WOs2B (Pnma); DFT-r2SCAN; V/N: 12.4 A^3/atom
CoTlCl3 (Pm-3m, no. 221); r²SCAN+rVV10; D_calc: 5.35 g/cm3; cohesive energy (E_coh): 3.35 eV per atom